Computed values

ordered Hf<sub>0.5</sub>Zr<sub>0.5</sub>TaO<sub>4</sub> (C222) | CHGNet 0.3.0 (machine-learned potential) | modulus of rigidity (Hill average) 20.31 GPa | Young's modulus E in the Hill approximation 57.78 GPa | ν (Hill average) 0.422 | longitudinal sound speed in the polycrystalline material 4.475 km/s | polycrystalline transverse sound velocity 1.639 km/s | elastic-constant Debye temperature T<sub>D</sub> 230.4 K